First-principles data

crystal, symmetry, system, method, remark, result
Sb, -, "(0001) film, about 7 Å thick, with As for the outermost Sb", revPBE, -, D(E) averaged from about 0.2 eV below to about 0.2 eV above E_F 0.152 states/eV per atom
cubic AlFe, "Pm-3m, #221", "(1 1 0) surface plane, slab thickness = 8.0 Å", LDA, -, D(E) averaged from about 0.2 eV below to about 0.2 eV above E_F 1.097 states/eV per atom; spin polarisation near the Fermi level -60.56 %; highest spin magnetic moment among all atomic sites 1.761 μ_B
tetragonal SnSi2CGe2, "I-4m2, #119", -, r2SCAN, doubtful, D(E) averaged from about 0.2 eV below to about 0.2 eV above E_F 0.270 states/eV per atom
orthorhombic Fe5PtNi4, "Pmmm, #47", -, r2SCAN, -, D(E) averaged from about 0.2 eV below to about 0.2 eV above E_F 0.622 states/eV per atom; spin polarisation near the Fermi level -54.04 %; highest spin magnetic moment among all atomic sites 3.082 μ_B
cubic Mo, "Im-3m, #229", -, BLYP, -, D(E) averaged from about 0.2 eV below to about 0.2 eV above E_F 0.656 states/eV per atom; ⟨v_F⟩ 7.954 10⁵ m/s
orthorhombic Ta4V, "Fmmm, #69", "(0 1 0) surface plane, slab thickness = 9.2 Å", PBE, -, D(E) averaged from about 0.2 eV below to about 0.2 eV above E_F 1.319 states/eV per atom
Zr2N, P42/mnm, "(001) surface, 6.6 Å film", LDA, -, D(E) averaged from about 0.2 eV below to about 0.2 eV above E_F 0.892 states/eV per atom
MgYTl, P-62m, "(10-10) surface, 6.5 Å film", r2SCAN, -, D(E) averaged from about 0.2 eV below to about 0.2 eV above E_F 1.097 states/eV per atom